First-principles data

compound  system  theory  remark  apparent activation barrier, referenced to the gas-phase reactant [eV]
the reaction N2H4* → 2 NH2* on Mo(110) precovered with 1.7 (Cp) per nm²  1.75 nm² cell  rev-vdW-DF2  this method missed its lab check on clean surfaces' barriers; any barrier to entering the layer is left out  -1.20
reaction Ru(acac)2(CO)2* → Ru(CH3C(O)CHC(CH2)O)(acac)(CO)2* + H* on Ru(0001) precovered with 5.0 H per nm²  1.59 nm² cell, acac: acetylacetonate  optB88-vdW//rev-vdW-DF2  the same calculation in rev-vdW-DF2 missed its lab check on clean surfaces' barriers; the search may have missed a lower arrangement of the layer; any barrier to entering the layer is left out  -2.54
the reaction MoOCl4* → MoOCl3* + Cl* on Si-terminated tetragonal MoSi2(112) precovered with 19.4 Mo per nm²  1.24 nm² cell  RPBE//rev-vdW-DF2  the saddle has no imaginary mode on a rigid slab; an earlier saddle may be higher; the top lies below the separated reactants or products  -5.93
elementary step WO2Br2* + * → WO2Br* + Br* on W(110)  -  RPBE//rev-vdW-DF2  -  -2.63
elementary step RhCl(PF3)2* + * → Rh(PF3)2* + Cl* on Rh(211)  -  r²SCAN+rVV10//rev-vdW-DF2  the same calculation in rev-vdW-DF2 missed its lab check; it probably has a faster way to split; the slab's lower magnetic state isn't used  -4.73
Cl transfer from adsorbed SiClI3 to the Si/Ti-terminated C54-TiSi2(131) surface (unit cell with a < b < c) to give SiI3* and Cl*  -  rev-vdW-DF2  this method missed its lab check; it probably has a faster way to split; only an estimate, as no saddle converged; a reactant or product has no intact minimum  -2.60
dissociation of adsorbed CH3OH into adsorbed CH2OH and H on F-precovered Ir(111) (13.6 F atoms per nm²)  1.03 nm² of surface per periodic cell  r²SCAN+rVV10//rev-vdW-DF2  the same calculation in rev-vdW-DF2 missed its lab check on clean surfaces' barriers; any barrier to entering the layer is left out  -1.74
reaction Cu(acac)2* → Cu(CH3C(O)CHC(CH2)O)(acac)* + H* on Al-terminated θ-CuAl2(001) precovered with 5.5 C2H5 per nm²  1.83 nm² cell, acac: acetylacetonate  r²SCAN+rVV10//rev-vdW-DF2  the same calculation in rev-vdW-DF2 missed its lab check on clean surfaces' barriers; the surface itself rearranges; the layer rearranges into a higher form than its reference, and a lower one may exist  0.28
SiI3CH3* decomposition to CH3* and SiI3* over the Si-terminated (210) facet of TiSi (lattice parameters ordered b < c < a)  -  optB88-vdW//rev-vdW-DF2  the same calculation in rev-vdW-DF2 missed its lab check; only an estimate, as no saddle converged; further bonds break past the saddle  -0.78
Co(CO)4* dissociation into Co(CO)3* and CO* on Co(0001)  -  rev-vdW-DF2  this method missed its lab check; it probably has a faster way to split; further bonds break past the saddle  -3.40